First-principles data

| Compound | Symmetry | System | Theory | Remark | Result |
|---|---|---|---|---|---|
| monoclinic HfO2 | - | cobalt incorporated on the hafnium sublattice, net spin 2 μB at charge +1 and 3 μB at charge 0, in a metastable form at charge 0 | HSE06 | the same atoms are lower as another defect; the spin is unsure; a lower electronic state was found; such values missed their lab check | E_rel (q = +1, from the q = 0 geometry) 1.04 eV; Huang–Rhys factor in charge state +1, starting from the geometry of charge state 0 22; 1D effective phonon energy ħΩ, charge +1, +1/0 CCD 41 meV; E_rel (q = 0, from the q = +1 geometry) 1.16 eV; Huang–Rhys factor in charge state 0, starting from the geometry of charge state +1 26; 1D effective phonon energy ħΩ, charge 0, +1/0 CCD 38 meV |
| β-Si3N4 | - | carbon incorporated on the nitrogen sublattice, on the N site with 3 Si neighbours at a mean 1.73 Å, net spin 0 μB at charge +1 and 1 μB at charge 0 | DD-r²SCAN | such values missed their lab check | E_rel (q = +1, from the q = 0 geometry) 1.20 eV; E_rel (q = 0, from the q = +1 geometry) 3.74 eV |
| low quartz (SiO2) | - | complex of hafnium incorporated on the silicon sublattice and a vacant oxygen site, net spin 1 μB at charge +1 and 0 μB at charge 0 | HSE06 | one charge is never the lowest (negative U); such values missed their lab check | E_rel (q = +1, from the q = 0 geometry) 1.43 eV; Huang–Rhys factor in charge state +1, starting from the geometry of charge state 0 34; 1D effective phonon energy ħΩ, charge +1, +1/0 CCD 35 meV; E_rel (q = 0, from the q = +1 geometry) 1.61 eV; Huang–Rhys factor in charge state 0, starting from the geometry of charge state +1 32; 1D effective phonon energy ħΩ, charge 0, +1/0 CCD 43 meV |
| Si | - | complex of sulfur on a lattice site and tin on a lattice site, net spin 0 μB at charge +2 and 1 μB at charge +1 | DD-r²SCAN | such values missed their lab check | E_rel (q = +2, from the q = +1 geometry) 0.04 eV; Huang–Rhys factor in charge state +2, starting from the geometry of charge state +1 1.7; 1D effective phonon energy ħΩ, charge +2, +2/+1 CCD 23 meV; E_rel (q = +1, from the q = +2 geometry) 0.04 eV; Huang–Rhys factor in charge state +1, starting from the geometry of charge state +2 1.6; 1D effective phonon energy ħΩ, charge +1, +2/+1 CCD 22 meV |
| corundum (Al2O3) | - | phosphorus incorporated on the aluminum sublattice, net spin 0 μB at charge +2 and 1 μB at charge +1 | r2SCAN | one charge is never the lowest (negative U); such values missed their lab check | E_rel (q = +2, from the q = +1 geometry) 2.54 eV; Huang–Rhys factor in charge state +2, starting from the geometry of charge state +1 40; 1D effective phonon energy ħΩ, charge +2, +2/+1 CCD 59 meV; 1D effective phonon energy ħΩ, charge +1, +2/+1 CCD 46 meV; spectral width of the emission at T = 0 K (h⁺ capture, initial q = +1) 0.75 eV |
| 4H-SiC | P6_3mc, No. 186 | complex of fluorine incorporated on the carbon sublattice and a vacant silicon site, on the hexagonal site of Si and the quasi-cubic site of C, net spin 1 μB at charge -2 and 0 μB at charge -3, in a metastable form at charge -3 | HISS | such values missed their lab check | E_rel (q = -2, from the q = -3 geometry) 0.49 eV; Huang–Rhys factor in charge state -2, starting from the geometry of charge state -3 7.5; 1D effective phonon energy ħΩ, charge -2, -2/-3 CCD 59 meV; E_rel (q = -3, from the q = -2 geometry) 0.51 eV; Huang–Rhys factor in charge state -3, starting from the geometry of charge state -2 7.6; 1D effective phonon energy ħΩ, charge -3, -2/-3 CCD 62 meV |